DFT results

CaBe2(PO4)2 in P21/c was studied in r²SCAN, where its formation energy equals -2.91 eV per atom.